Simulation summary

1. ordered Hf0.5Ti1.5CSb in P3m1, #156: DFT-r2SCAN (ρλ)_max (worst transport axis) 20.5 ×10⁻¹⁶ Ω m²
2. PrOs4B4 in P42/n, #86: DFT-r2SCAN unscreened free-carrier plasma energy ħω_p 2.04 eV, position of the lowest plasmon resonance 19.58 eV, total solar absorptance of an opaque surface 51 %, visible light transmittance of a 10 nm film 21 %, hyperbolic bandwidth 0.00 eV, ⟨ε_2^inter⟩ (800–2500 nm) 18
3. KCo(CO3)(PO4) in P-1, #2: r²SCAN+U volume magnetization μ_0M 0.087 T
4. Mn2Fe3Nb(PO4)6 in R3, #146: DFT-HSE06 magnitude of the largest Mn magnetic moment within atomic spheres 4.36 μB, magnitude of the largest Fe magnetic moment within atomic spheres 4.07 μB